Relaxed structures from a DFT study of N on O's site next to a vacancy of In in InGaZnO4 (P2/m); Ga and Zn ordered in rows, on the In site with 6 O at a mean 2.19 Å and the O site with 1 Ga and 3 In at a mean 2.15 Å

They can include metastable forms, forms that only their symmetry keeps from distorting, and reference structures, such as a clean host or a free molecule. Many lattices were held, and may come from another functional. Learned potentials proposed many of the starting structures, and made any amorphous part.

A supercell with the defect (24 Ga, 23 In, 1 N, 95 O and 24 Zn atoms, charge -1, net moment 1 μB), relaxed in HSE06:
167
Lattice="-6.6269 -7.6318 8.5523 -6.6422 7.5823 -8.6074 -3.3892 -9.5682 -8.6349" pbc="T T T"
O -9.904 -1.974 -15
Ga -8.335 -2.9 -14.566
O -6.783 -5.799 -12.755
O -10.012 -0.089 -12.797
O -9.966 -5.681 -12.718
O -11.646 -2.854 -12.711
O -8.352 -2.896 -12.702
O -8.322 2.789 -12.661
In -11.682 -4.768 -11.752
In -8.337 0.885 -11.661
In -8.374 -4.829 -11.585
In -6.671 -1.952 -11.594
In -10.018 -1.942 -11.602
O -11.69 -6.57 -10.695
O -8.425 -6.784 -10.557
O -6.697 -3.894 -10.644
O -8.354 -1 -10.629
O -10.023 -3.842 -10.539
Zn -11.677 -6.707 -8.741
Zn -5.039 -6.733 -8.697
Ga -13.201 -9.618 -8.567
Zn -10.107 -9.615 -8.602
Ga -14.986 -6.774 -8.647
Ga -8.392 -6.75 -8.61
Ga -10.021 -3.858 -8.586
Zn -6.682 -3.865 -8.646
Ga -11.663 -1.019 -8.592
Zn -8.328 -0.982 -8.626
Ga -5.023 -0.993 -8.588
Ga -6.647 1.887 -8.593
O -6.767 -7.719 -8.454
O -8.416 -4.866 -8.456
O -10.05 -1.974 -8.442
O -6.708 3.784 -8.399
O -13.371 -7.692 -8.346
O -9.994 -7.664 -8.297
O -11.617 -4.785 -8.283
O -4.976 -4.808 -8.3
O -6.615 -1.918 -8.318
O -8.268 0.976 -8.286
O -13.407 -9.649 -6.49
O -6.768 -9.618 -6.497
O -15.041 -6.769 -6.462
O -8.382 -6.746 -6.477
O -10.019 -3.862 -6.479
O -11.683 -1.042 -6.466
O -5.036 -0.994 -6.452
O -6.625 1.89 -6.518
O -3.408 -3.89 -6.449
O -13.26 -3.846 -6.371
O -6.616 -3.822 -6.391
O -8.239 -0.929 -6.365
O -9.966 1.921 -6.415
O -8.354 4.716 -6.433
O -9.939 -9.549 -6.336
O -11.586 -6.686 -6.325
O -4.972 -6.695 -6.337
O -4.922 4.854 -6.343
Ga -11.623 -4.796 -6.152
Ga -8.278 0.982 -6.19
Zn -11.667 -10.621 -6.07
Ga -8.348 -10.513 -6.086
Zn -5.031 -10.502 -6.095
Zn -13.313 -7.674 -6.102
Ga -9.987 -7.659 -6.146
Zn -6.689 -7.676 -6.073
Ga -3.352 -7.655 -6.134
Zn -8.331 -4.8 -6.069
Ga -5.013 -4.801 -6.122
Ga -6.644 -1.923 -6.095
Zn -3.337 -1.948 -6.094
Zn -6.635 3.811 -6.059
Zn -9.94 -1.918 -5.966
Zn -5.016 0.914 -6.009
O -8.256 1.306 -4.386
O -6.731 -13.335 -4.237
O -8.348 -10.522 -4.18
O -9.982 -7.682 -4.214
O -11.655 -4.823 -4.228
O -5.02 -4.802 -4.192
O -6.485 -2.01 -4.238
O -9.964 -13.403 -4.081
O -11.649 -10.531 -4.094
O -13.29 -7.694 -4.108
O -6.67 -7.648 -4.092
O -8.304 -4.793 -4.11
O -10.097 -1.975 -4.067
O -3.263 -1.973 -4.109
O -11.535 0.862 -4.012
O -5.096 0.87 -3.954
In -4.948 -1.085 -3.198
In -11.675 -12.47 -3.139
In -8.339 -12.453 -3.051
In -9.998 -9.577 -3.08
In -6.691 -9.537 -3.06
In -11.641 -6.71 -3.123
In -8.334 -6.679 -3.087
In -5.031 -6.683 -3.079
In -13.301 -3.899 -3.109
In -3.356 -3.864 -3.056
In -9.941 -3.786 -3.06
In -6.732 -3.76 -3.059
In -11.685 -1.099 -3.149
In -1.682 -0.986 -3.056
In -9.854 1.85 -3.135
In -6.743 1.938 -3.111
In -3.361 1.866 -3.032
O -11.703 -14.387 -2.13
O -6.71 -11.447 -2.084
O -8.364 -8.601 -2.071
O -10.016 -5.77 -2.111
O -3.376 -5.765 -2.052
O -11.701 -2.97 -2.07
O -5.016 -2.884 -2.052
O -8.311 -14.383 -1.975
O -10.007 -11.494 -1.982
O -11.632 -8.624 -1.983
O -13.303 -5.785 -1.982
O -6.659 -5.748 -1.961
O -3.367 -0.057 -1.975
O -5.035 -8.583 -1.941
O -1.692 -2.879 -1.943
O -8.331 -3.156 -1.821
O -7.673 0.279 -1.805
N -9.017 0.332 -1.729
Zn -6.677 -11.471 -0.1
Zn -8.331 -8.593 -0.088
Zn -9.983 -5.754 -0.146
Zn -3.359 -5.71 -0.057
Zn -11.59 -2.858 -0.1
Zn -5.005 -2.859 -0.066
O -11.426 -0.896 -0.11
Zn -13.202 -0.06 -0.13
Ga -10.013 -11.508 -0.042
Ga -6.666 -5.766 -0.036
Ga -8.312 -3 0.011
Ga -1.681 -2.854 -0.008
Ga -3.357 -0.03 -0.023
O -8.395 -12.472 0.144
O -11.672 -6.75 0.122
O -10.042 -9.619 0.161
O -5.072 -6.726 0.185
O -1.714 -0.964 0.191
O -4.99 -0.9 0.178
O -9.954 -15.273 0.254
O -6.627 -9.528 0.287
O -8.278 -6.644 0.314
O -6.666 -3.915 0.299
O -3.285 -3.756 0.295
O -9.944 -3.864 0.401
O -8.291 -1.171 0.436
O -8.259 -8.568 2.222
O -6.68 -5.818 2.237
O -4.922 -2.793 2.249
O -9.939 -5.756 2.349
O -8.344 -3.012 2.312
Ga -6.646 -9.547 2.424
Zn -8.325 -12.419 2.517
Ga -8.301 -6.692 2.472
Ga -9.972 -3.862 2.475
Ga -3.315 -3.79 2.467
Zn -4.967 -6.702 2.578
Zn -6.607 -3.872 2.553
O -6.703 -9.577 4.359
O -8.325 -6.711 4.415
In -6.609 -5.751 5.527
O -6.659 -7.676 6.481
